Simulation summary

| Crystal | Symmetry | Case | Functional | Result |
|---|---|---|---|---|
| Pd4La3Sb4 | No. 71 | - | r2SCAN | states at the Fermi level per eV per atom of its element (La 5d) 0.57; states at the Fermi level per eV per atom of its element (La 4f) 0.063; states at the Fermi level per eV per atom of its element (Pd 4d) 0.21; states at the Fermi level per eV per atom of its element (Sb 5s) 0.013; states at the Fermi level per eV per atom of its element (Sb 5p) 0.24 |
| SrCoGa5 | P4/mmm | - | r2SCAN | reflectance (450 nm) 65 %; reflectance (550 nm) 65 %; reflectance (633 nm) 64 %; reflectance (650 nm) 63 % |
| ScMgTlCl6 | No. 163 | - | r²SCAN+rVV10 | elastic constant (C11) 48.9 GPa; elastic constant (C12) 23.4 GPa; elastic constant (C13) 17.4 GPa; elastic constant (C33) 19.3 GPa; elastic constant (C44) 10.4 GPa; elastic constant (C15) 5.9 GPa |
| SrGaF5 | P212121 | - | r2SCAN | energy of formation -3.50 eV/atom |
| NpY3Na3S8 | No. 166 | - | r2SCAN | energy of formation -2.08 eV/atom |
| ZnIrCaSr | No. 160 | - | r²SCAN+rVV10 | plasma frequency 4.01 eV; rms Fermi velocity 4.77 ×10⁵ m/s; resistivity times mean free path 16.0 ×10⁻¹⁶ Ω m²; lowest plasma frequency 4.00 eV; highest plasma frequency 4.02 eV; resistivity times mean free path along best axis 15.4 ×10⁻¹⁶ Ω m² |
| PdK3HS2O6Cl2 | No. 36 | - | r2SCAN | volume 18.4 Å³/atom |
| Pb3As2Te6 | No. 166 | - | r²SCAN+rVV10 | distance to the next valence band 0.18 eV |
| Hg2RbCs2F7 | No. 139 | - | r2SCAN | volume 20.6 Å³/atom |
| ZnFeSc4 | No. 15 | - | r2SCAN | states at the Fermi level 0.70 per eV per atom |
| TlCdIrH6 | No. 149 | 193Ir Mössbauer spectroscopy | r2SCAN | isomer shift against Ir metal (Ir) 0.21 mm/s |
| CoTaTi | No. 69 | - | r2SCAN | colour CIELAB (L*) 81; colour CIELAB (a*) 1; colour CIELAB (b*) 2; colour CIELAB (C*) 2 |